Calculated properties

[DFT (LDA)] Mg2Zn3O5 (Cm) (remark: doubtful: it includes the strain energy of another functional's geometry): formation energy per atom = -2.22 eV/atom
[DFT (PBEsol)] PbPtO4 (I4_1md): formation energy per atom = -0.69 eV/atom
[DFT (r2SCAN)] SrPdO3 (P6_322): formation energy per atom = -1.63 eV/atom
[rVV10] RaGa2Br6 (R3): formation energy per atom = -1.45 eV/atom